{"compound": "interstitial Cu near the interface of amorphous HfO2 on amorphous In3GaZn2O8", "system": "0.5 Å into the amorphous In3GaZn2O8 from interface 2, bonded to 4 O + 1 Zn at charge +3, bonded to 2 O + 1 Zn at charge +1", "method": "HSE06 hybrid DFT", "remark": "one site in one model", "integrated spin density in charge state +3 [Bohr magnetons]": 0.00, "shortest bond length of the Cu atom, to O, charge state +3 [angstrom]": 1.754, "atomic charge of Cu in the intrinsic atomic orbital basis, charge state +3 [e]": 1.38}
{"compound": "Ge vacancy defect near the (001) Ge/GeO₂ interface", "system": "depth 3.5 Å in Ge (interface 1), site coordinated by 4 Ge", "method": "HSE06 hybrid DFT", "remark": "one site in one model", "integrated spin density in charge state 0 [Bohr magnetons]": 0.00, "d_min(Ge–Ge) across the vacancy, q = 0 [angstrom]": 2.89}
{"compound": "N on O's site near the interface of amorphous Al2O3 on amorphous In3GaZn2O8", "system": "2.4 Å into the amorphous In3GaZn2O8 from interface 1, at a site bonded to 2 Ga + 1 Zn", "method": "HSE06 hybrid DFT", "remark": "one site in one model", "integrated spin density in charge state +3 [Bohr magnetons]": 2, "shortest bond length of the N atom, to O, charge state +3 [angstrom]": 1.214, "atomic charge of N in the intrinsic atomic orbital basis, charge state +3 [e]": -0.16, "largest atomic Hirshfeld spin population, on O, charge state +3 [Bohr magnetons]": 0.82}
{"compound": "In dangling bond (backed by two P and one O) with Si in place of the In near the interface of Al2O3 on In-terminated InP(001)", "system": "in InP, 0.3 Å from the lower cation-terminated InP(001)/Al₂O₃ interface (no. 2)", "method": "HSE06 hybrid DFT", "remark": "one site in one model; the defect moves or rebonds away from this site", "integrated spin density in charge state -2 [Bohr magnetons]": 0.00, "shortest bond length of the Si atom, to P, charge state -2 [angstrom]": 2.384, "atomic charge of Si in the intrinsic atomic orbital basis, charge state -2 [e]": -0.03}
{"compound": "an O vacancy near the interface of monoclinic ZrO2(001) on amorphous SiO2", "system": "1.8 Å into the monoclinic ZrO2 from interface 2, at a site bonded to 3 Zr", "method": "HSE06 hybrid DFT", "remark": "one site in one model", "integrated spin density in charge state 0 [Bohr magnetons]": 0.00, "d_min(Zr–Zr) across the vacancy, q = 0 [angstrom]": 3.46}
{"compound": "V_Si near the interface of SiO₂ on polar 4H-SiC surfaces (interface model 3)", "system": "Si-face (0001) 4H-SiC/SiO₂ interface 1, 0.6 Å into the 4H-SiC, 3C+1O coordination", "method": "HSE06 hybrid DFT", "remark": "one site in one model", "integrated spin density in charge state -1 [Bohr magnetons]": 1, "shortest interatomic distance across the vacant site, O-C, for charge state q = -1 [angstrom]": 2.79, "largest atomic Hirshfeld spin population, on C, charge state -1 [Bohr magnetons]": 0.56}
{"compound": "B on Si's site with added H near the interface of SiO2 on Si(001) (model 3)", "system": "3.5 Å into the Si from interface 1", "method": "HSE06 hybrid DFT", "remark": "one site in one model", "integrated spin density in charge state 0 [Bohr magnetons]": 0.00}
{"compound": "Ga_As near the Al₂O₃/cation-terminated In₀.₅Ga₀.₅As(001) interface", "system": "interface 1 (Al₂O₃ on the upper cation-terminated (001) face of In₀.₅Ga₀.₅As), 2.6 Å into In₀.₅Ga₀.₅As, bonded to 2 Ga + 2 In", "method": "HSE06 hybrid DFT", "remark": "one site in one model; its depth differs with its charge", "integrated spin density in charge state +2 [Bohr magnetons]": 0.00, "shortest bond length of the Ga atom, to O, charge state +2 [angstrom]": 1.919, "atomic charge of Ga in the intrinsic atomic orbital basis, charge state +2 [e]": 0.51}
{"compound": "an O vacancy near the interface of HfO2/SiO2 on Si(001)", "system": "3.6 Å into the amorphous HfO2 from interface 3, the second interface of SiO2 with HfO2, at a site bonded to 3 Hf", "method": "HSE06 hybrid DFT", "remark": "one site in one model", "integrated spin density in charge state +1 [Bohr magnetons]": 1, "d_min(Hf–Hf) across the vacancy, q = +1 [angstrom]": 3.24, "largest atomic Hirshfeld spin population, on Hf, charge state +1 [Bohr magnetons]": 0.43}
{"compound": "near-interface arsenic vacancy in the Al₂O₃/Ga-terminated GaAs(001) stack", "system": "interface 1, upper (001) surface of GaAs, cation-terminated, adjoining Al₂O₃: site 1.7 Å within GaAs, bonded to 4 Ga", "method": "HSE06 hybrid DFT", "remark": "one site in one model; the defect moves or rebonds away from this site", "integrated spin density in charge state 0 [Bohr magnetons]": 1, "d_min(Ga–Ga) across the vacancy, q = 0 [angstrom]": 2.38, "largest atomic Hirshfeld spin population, on As, charge state 0 [Bohr magnetons]": 0.18}
{"compound": "arsenic vacancy near the HfO₂/GaAs(110) interface", "system": "IF 1, upper (110) GaAs face against HfO₂, depth 0.9 Å in GaAs, NN: 3 Ga, 1 Hf", "method": "HSE06 hybrid DFT", "remark": "one site in one model", "integrated spin density in charge state -1 [Bohr magnetons]": 0.00, "d_min(Ga–Ga) across the vacancy, q = -1 [angstrom]": 2.59}
{"compound": "an O vacancy with added 2 H near the interface of amorphous Al2O3 on amorphous SiO2", "system": "5.2 Å into the amorphous Al2O3 from interface 1", "method": "HSE06 hybrid DFT", "remark": "one site in one model; the passivant doesn't stay bonded at the defect", "integrated spin density in charge state +1 [Bohr magnetons]": 1, "largest atomic Hirshfeld spin population, on H, charge state +1 [Bohr magnetons]": 0.21}
{"compound": "defect complex of C_O and F near the interface of amorphous Al₂O₃ on amorphous InGaZnO₄", "system": "2.8 Å into the a-InGaZnO₄ from interface 1", "method": "HSE06 hybrid DFT", "remark": "one site in one model", "integrated spin density in charge state +5 [Bohr magnetons]": 0.00}
{"compound": "C on O's site with added H near the interface of amorphous SiO2 on amorphous InGaZnO4", "system": "1.7 Å into the amorphous InGaZnO4 from interface 1", "method": "HSE06 hybrid DFT", "remark": "one site in one model; the passivant doesn't stay bonded at the defect", "integrated spin density in charge state +4 [Bohr magnetons]": 1, "largest atomic Hirshfeld spin population, on O, charge state +4 [Bohr magnetons]": 0.30}
{"compound": "regular Si-Si bond with added H and OH near the interface of Si4O5N2 on Si(001)", "system": "0.1 Å into the a-Si₄O₅N₂ from interface 2", "method": "HSE06 hybrid DFT", "remark": "one site in one model; its depth differs with its charge", "integrated spin density in charge state +2 [Bohr magnetons]": 0.00}
{"compound": "H_i near the SiO₂/Al₀.₂₅Ga₀.₇₅N interface, both polar faces of Al₀.₂₅Ga₀.₇₅N", "system": "amorphous SiO₂ on Al₀.₂₅Ga₀.₇₅N(0001) (metal polarity), interface 1, 1.5 Å into the SiO₂, with 1 O bond(s) at charge +1 and 1 Ga bond(s) at charge -1", "method": "HSE06 hybrid DFT", "remark": "one site in one model", "integrated spin density in charge state +1 [Bohr magnetons]": 0.00, "shortest bond length of the H atom, to O, charge state +1 [angstrom]": 0.974, "atomic charge of H in the intrinsic atomic orbital basis, charge state +1 [e]": 0.43}
{"compound": "Si_Ga in free-standing monolayer GaTe", "method": "HSE06 hybrid DFT", "remark": "such sites, shapes and spins missed their lab check", "total magnetic moment (spin only) in charge state -1 [Bohr magnetons]": 0.0, "shortest Si–Ga bond length, charge state -1 [angstrom]": 2.45, "Bader charge on Si (q = -1) [e]": 0.35}
{"compound": "H-containing Si vacancy near the interface of HfO₂ on (001) Si", "system": "3.1 Å inside the Si from interface 1, where its top (001) surface meets HfO₂", "method": "HSE06 hybrid DFT", "remark": "one site in one model; the passivant doesn't stay bonded at the defect; its rebonding leaves an atom further out short of a bond; its depth differs with its charge", "integrated spin density in charge state +3 [Bohr magnetons]": 0.00, "shortest bond length of the H atom, to O, charge state +3 [angstrom]": 0.962, "atomic charge of H in the intrinsic atomic orbital basis, charge state +3 [e]": 0.40}
{"compound": "interstitial O near the interface of amorphous HfO2 on amorphous Al2O3", "system": "3.2 Å into the amorphous HfO2 from interface 2, bonded to 1 Al + 1 Hf + 1 O at charge +2, bonded to 1 Al + 2 Hf at charge -2", "method": "HSE06 hybrid DFT", "remark": "one site in one model; its depth differs with its charge", "integrated spin density in charge state -2 [Bohr magnetons]": 0.00, "shortest bond length of the O atom, to Al, charge state -2 [angstrom]": 1.930, "atomic charge of O in the intrinsic atomic orbital basis, charge state -2 [e]": -0.79}
{"compound": "N on O's site with added H near the interface of amorphous Al2O3 on β-Ga2O3(-201)", "system": "5.9 Å into the β-Ga2O3 from interface 1", "method": "HSE06 hybrid DFT", "remark": "one site in one model; its depth differs with its charge", "integrated spin density in charge state +1 [Bohr magnetons]": 1, "largest atomic Hirshfeld spin population, on N, charge state +1 [Bohr magnetons]": 0.71}
{"compound": "single N atom on free-standing 1L h-BN with a single B vacancy rimmed by 3 substitutional O atoms", "system": "in its as-landed position", "method": "rev-vdW-DF2 on r²SCAN+rVV10 geometries", "total magnetic moment [Bohr magnetons]": 3}
{"compound": "In_i near the a-Al₂O₃/a-InGaZn₄O₇ interface", "system": "4.5 Å into the amorphous Al2O3 from interface 2, bonded to 6 O at charge +3, bonded to 1 Al + 1 O at charge +1", "method": "HSE06 hybrid DFT", "remark": "one site in one model", "integrated spin density in charge state +1 [Bohr magnetons]": 0.00, "shortest bond length of the In atom, to O, charge state +1 [angstrom]": 2.300, "atomic charge of In in the intrinsic atomic orbital basis, charge state +1 [e]": 0.66}
{"compound": "interstitial O near the interface of amorphous HfO2 on amorphous InGaZnO4", "system": "0.0 Å into the amorphous HfO2 from interface 1, bonded to 2 O at charge +2, bonded to 1 Ga + 1 Hf + 1 Zn at charge -2", "method": "HSE06 hybrid DFT", "remark": "one site in one model; its depth differs with its charge", "integrated spin density in charge state +2 [Bohr magnetons]": 0.00, "shortest bond length of the O atom, to O, charge state +2 [angstrom]": 1.408, "atomic charge of O in the intrinsic atomic orbital basis, charge state +2 [e]": -0.02}
{"compound": "As vacancy with added H near the Al₂O₃/In-terminated InAs(001) interface", "system": "depth 2.0 Å in InAs from interface 1, upper cation-terminated InAs(001)/Al₂O₃ interface", "method": "HSE06 hybrid DFT", "remark": "one site in one model; the passivant doesn't stay bonded at the defect; its depth differs with its charge", "integrated spin density in charge state -2 [Bohr magnetons]": 0.00, "shortest bond length of the H atom, to O, charge state -2 [angstrom]": 0.961, "atomic charge of H in the intrinsic atomic orbital basis, charge state -2 [e]": 0.38}